Calculated properties

Compound & System & Method & Remark & Result \\
\hline
(101)-oriented alpha-cristobalite SiO2 with a silanol number of 4.9 OH/nm2 (all single silanols) & reaction O-SiHCl2* + NH2 → O-SiCl2* + NH3 (hydrogen abstraction by a radical; following O-H* + SiHCl3 → O-SiHCl2* + HCl; the grafted Si is bonded to one O of the surface), calculated in a cell of 1.63 square nanometers & HSE06-D3(BJ)//r²SCAN+rVV10 with a ωB97M-V cluster correction & not checked against measurements; no other adsorption site was searched & reactant adsorption energy (negative if bound) -0.05 eV \\
bare Si(100), with buckled dimers (p(2×2)) & reaction N2H4 → NHNH2* + H* (dissociative adsorption), calculated in a cell of 1.18 square nanometers & rev-vdW-DF2//r²SCAN+rVV10 & not checked against measurements & reactant adsorption energy (negative if bound) -1.69 eV; relative energy of the product (non-interacting reactants taken as zero) -1.99 eV; reaction energy (from the separated reactants to the product, at the best site found) -2.50 eV \\
amorphous Si3N4 with 4.3 NH2 and 4.3 NH per nm² & reaction NH2* + aniline → NHPh* + NH3 (surface group's replacement), calculated in a cell of 1.16 square nanometers & HSE06-D3(BJ)//r²SCAN+rVV10 & not checked against measurements; one patch of a glass that a learned potential made & reactant adsorption energy (negative if bound) -0.99 eV; final-state energy with the by-product desorbed, referenced to the isolated reactants (best site found) -0.55 eV \\
otherwise hydrogen-terminated Si(001) 2x1 surface & reaction GeCl4(g) → GeCl3* + Cl* (dissociative adsorption; GeCl3 goes to the Ge atom and Cl to the Si atom) at the two atoms of one dimer (bare Si and bare Ge), cell cross-section 2.36 nm² parallel to the surface & HSE06-D3(BJ)//r²SCAN+rVV10 & not checked against measurements & adsorption energy before reaction (negative if bound) -0.59 eV; energy change on going from the separated reactants to the product -3.29 eV \\
Ge(100)-(2×1), with one H on each dimer atom & reaction Ge-H* + MoO2Cl2 → Ge-MoO2Cl* + HCl (ligand exchange on a hydrogen-ended surface), 1.28 nm² cell & HSE06-D3(BJ)//r²SCAN+rVV10 & not checked against measurements & adsorption energy before reaction (negative if bound) -0.68 eV; E_rxn (separated products vs. separated reactants) 0.10 eV; energy change from separated reactants to products still adsorbed on the surface -0.15 eV; desorption energy of the gaseous product 0.25 eV \\